Simulation summary

According to r2SCAN, Al2CaPd2 (P4/nmm, #129) has a width of the energy range where the principal components of Re ε differ in sign of 0.00 eV and an absorptive part ε2 of the interband dielectric function averaged from 800 to 2500 nm of 47.

At the r2SCAN level, LaPd5 (P6/mmm, #191) shows a width of the energy range where the principal components of Re ε differ in sign of 0.00 eV and an absorptive part ε2 of the interband dielectric function averaged from 800 to 2500 nm of 31.

According to r2SCAN+rVV10, BiLa4PTe2 (P2/m, #10) has a width of the energy range where the principal components of Re ε differ in sign of 0.00 eV and an absorptive part ε2 of the interband dielectric function averaged from 800 to 2500 nm of 5.4.

According to r2SCAN, BaAg2In4 (Cmmm) has a width of the energy range where the principal components of Re ε differ in sign of 0.00 eV and an absorptive part ε2 of the interband dielectric function averaged from 800 to 2500 nm of 45.

At the r2SCAN level, PSb3Zr5 (P63/mcm, #193) shows a width of the energy range where the principal components of Re ε differ in sign of 0.00 eV and an absorptive part ε2 of the interband dielectric function averaged from 800 to 2500 nm of 38.

At the r2SCAN level, AgPd5Y2 (I4/mmm, #139) shows a width of the energy range where the principal components of Re ε differ in sign of 0.00 eV and an absorptive part ε2 of the interband dielectric function averaged from 800 to 2500 nm of 5.9.

According to r2SCAN, Mg2AgAl2 (C2/m) has a width of the energy range where the principal components of Re ε differ in sign of 0.00 eV and an absorptive part ε2 of the interband dielectric function averaged from 800 to 2500 nm of 43.

At the r2SCAN level, Au2In5Sr4 (P2/m, #10) shows a width of the energy range where the principal components of Re ε differ in sign of 0.00 eV and an absorptive part ε2 of the interband dielectric function averaged from 800 to 2500 nm of 38.